Calculated properties

| Crystal | Space group | System | Method | Remark | Ionization potential [eV] |
|---|---|---|---|---|---|
| sillimanite (Al2SiO5) | - | (100)-oriented surface | DFT (r2SCAN) | - | 8.25 |
| tetragonal KMgBi intermetallic | P4/nmm | (001)-oriented surface | DFT (r2SCAN) | - | 2.30 |
| tetragonal barium strontium indium oxide Ba2SrIn2O6 | I4/mmm | (001)-oriented surface | DFT (r2SCAN) | - | 4.14 |
| triclinic Nd2As4O9 | P-1 | (100)-oriented surface | DFT (r2SCAN) | 4f levels left out | 5.87 |
| cubic CaGeF6 | Fm-3m | (100)-oriented surface | DFT (r2SCAN) | - | 9.55 |
| ilmenite CdTiO3 | R-3 | (0001) surface | r2SCAN+rVV10 | - | 5.87 |
| Hf4VO8 | C2/m | (10-1) surface | r2SCAN+U+rVV10 | - | 4.48 |
| monoclinic Sb2OF8 | C2/c | (001)-oriented surface | r2SCAN+rVV10 | - | 10.46 |